Computed values

Calculations on CdZn4Se5 (R3m) with r²SCAN + spin-orbit coupling yield a undoped carriers of each sign (900 K) of 7e+15 per cm³.
Calculations on Y5Al3C4 (P4/mbm) with r2SCAN meta-GGA yield a vibrational free energy (50 K) of 54 meV/atom, a vibrational free energy (100 K) of 52 meV/atom, a vibrational free energy (200 K) of 41 meV/atom, a vibrational free energy (298 K) of 22 meV/atom, a vibrational free energy (600 K) of -76 meV/atom and a vibrational free energy (1000 K) of -263 meV/atom.
With HSE06 + spin-orbit coupling, we obtain for PtSnTe (Pca21) a undoped Seebeck coefficient (c, 300 K) of 19 μV/K, a undoped Seebeck coefficient (c, 600 K) of 44 μV/K and a undoped Seebeck coefficient (c, 900 K) of 24 μV/K.
With r2SCAN meta-GGA, we obtain for Tb3WO6(BO3) (P63) a vibrational free energy (50 K) of 76 meV/atom, a vibrational free energy (100 K) of 74 meV/atom, a vibrational free energy (200 K) of 65 meV/atom, a vibrational free energy (298 K) of 48 meV/atom, a vibrational free energy (600 K) of -37 meV/atom and a vibrational free energy (1000 K) of -203 meV/atom.